{"formula": "iridium", "case": "-3% biaxial strain in the (110) plane", "xc": "r²SCAN", "near-Fermi-level density of states (DOS, window half-width ≈ 0.2 eV) [states/eV per atom]": 0.857, "average Fermi velocity [10⁵ m/s]": 8.217, "ΔE vs. the undeformed cell [meV atom⁻¹]": 69.58, "mean biaxial stress (tension positive) [GPa]": -27.11}